DFT results

- BaCaN4 (C2, #5), substitutional O impurity at the N site (O_{N}) (site 2 of 2), 1 of 16 replaced: MGGAC D(E) averaged from about 0.4 eV below to about 0.4 eV above EF 0.473 states/eV per atom
- Hf2ZrVS8 (P2/m, #10): r²SCAN+D3(BJ) D(E) averaged from about 0.4 eV below to about 0.4 eV above EF 0.243 states/eV per atom, spin polarization near the Fermi level 72.86 %, maximum local spin moment 1.231 Bohr magnetons
- La2PtSi2 (C2/m, #12), neutral Pt vacancy (V_{Pt}), 30 atoms per supercell: r²SCAN+SOC D(E) averaged from about 0.4 eV below to about 0.4 eV above EF 0.612 states/eV per atom
- PrRuSi (P4/nmm), Zr substituting for Pr, 1 in 8: HSE06 D(E) averaged from about 0.4 eV below to about 0.4 eV above EF 0.568 states/eV per atom, spin polarization near the Fermi level 7.99 %, total spin moment per cell 15.88 Bohr magnetons, maximum local spin moment 2.217 Bohr magnetons
- BaIrGe3 (I4mm): PBEsol D(E) averaged from about 0.4 eV below to about 0.4 eV above EF 0.389 states/eV per atom
- Sc5Te8 (C2/m, #12), neutral Te vacancy (V_{Te}) (site 2 of 3), 26 atoms per supercell: HSE06 D(E) averaged from about 0.4 eV below to about 0.4 eV above EF 0.006 states/eV per atom
- CuGeAsTe (R3m, #160), substitutional Si impurity at the As site (Si_{As}), 1 of 7 replaced: LDA D(E) averaged from about 0.4 eV below to about 0.4 eV above EF 0.276 states/eV per atom
- Pt3Ni4Al7 (P4/mmm, #123), substitutional Ga impurity at the Al site (Ga_{Al}) (site 4 of 4), 7.14% Ga doping: PBEsol D(E) averaged from about 0.4 eV below to about 0.4 eV above EF 0.396 states/eV per atom
- Zr3C2Sn MAX phase: MS-PBEl D(E) averaged from about 0.4 eV below to about 0.4 eV above EF 0.264 states/eV per atom
- TaFe2Sn (Fm-3m, #225), substitutional Ga impurity at the Sn site (Ga_{Sn}), 1 of 8 replaced: r2SCAN (remark: not the ground state) D(E) averaged from about 0.4 eV below to about 0.4 eV above EF 0.917 states/eV per atom, spin polarization near the Fermi level -60.21 %, total spin moment per cell 26.8 Bohr magnetons, maximum local spin moment 2.247 Bohr magnetons
- L10 CoPt (P4/mmm), Ta substituting for Co, 1 in 16: r2SCAN D(E) averaged from about 0.4 eV below to about 0.4 eV above EF 0.762 states/eV per atom, spin polarization near the Fermi level -60.09 %, total spin moment per cell 35.43 Bohr magnetons, maximum local spin moment 2.213 Bohr magnetons
- VNbO4 (Pmma, #51), neutral O vacancy (Vac_{O}) (next to 2 Nb and 1 V), 24 atoms per supercell: HSE06 D(E) averaged from about 0.4 eV below to about 0.4 eV above EF 0.116 states/eV per atom, spin polarization near the Fermi level 11.70 %, total spin moment per cell 6 Bohr magnetons, maximum local spin moment 1.391 Bohr magnetons